DFT results

## Mg2ZnAsN (space group P4/mmm)
r2SCAN results
Bader partial charge averaged over Mg sites: 1.68 e
Bader partial charge averaged over Zn sites: 0.82 e
Bader partial charge averaged over As sites: -2.06 e
Bader partial charge averaged over N sites: -2.12 e